amorphous 4:1:1 indium-gallium-zinc oxide, In atom (bonded to 5 O; 3.81 Å from the defect) at interstitial H (charge -1; as H on metal; nearest metals Zn at 1.7 Å, In at 2.1 Å, Ga at 2.2 Å, In at 3.2 Å and In at 3.7 Å) / LAK on r2SCAN geometries (remark: such values missed their lab check, which had only other elements; a learned potential made the glass; usually not the lowest form at this charge; includes a lasting rearrangement of the glass) / indium-115 quadrupolar coupling C_Q -387 MHz
cassiterite (SnO2), point defect Pt_i / DD-RSH-CAM (remark: a further charge may be stable; a lower state may be missing; this method missed its lab check) / most positive thermodynamically stable charge state 4 e / lower end of the stable charge-state range 0.00 e
ZnInGaO4 [No. 160], point defect Li_i, ordered model, charge +1, no free-carrier scattering, averaged over directions / HSE06 (partly with r2SCAN force constants) + T-matrix and Boltzmann transport (remark: the same calculation in r2SCAN missed its lab check on dopants that give free carriers; the defect's scattering is probably a little low; the real, disordered material conducts heat much less well) / concentration of defects at which the phonon thermal conductivity at 300 K falls by 10% 7.6e+19 cm⁻³
gaseous AlFI2, name: fluorodiiodoaluminium / ωB97X-D3(BJ) / zero-point energy correction 0.126 eV